Calculated properties

formula & space group & system & theory & result \\
\hline
Cd2Mg3ZnTe6 & P1, No. 1 & - & r²SCAN0 & volume 33 Å³ per atom \\
Al3PAs2 & Imm2 & at 4 GPa & PET-OMat-S (machine-learned potential) & volume 22 Å³ per atom \\
La2PTe & R-3m, No. 166 & using the La2AsTe cell parameters & DFT-PBEsol & lowest optical phonon at the zone centre (negative if imaginary) 97.16 cm⁻¹; resistivity from phonons at 300 K (in the basal plane) 26.15 μΩ cm; resistivity from phonons at 300 K (along c) 43.12 μΩ cm; electron-phonon coupling constant λ 0.265; electrons' mean free path at 300 K 7.886 nm \\
ordered Mg0.25Zn0.75Se & R3m, No. 160 & - & hybrid DFT (HSE06) & calculated band gap 2.5 eV \\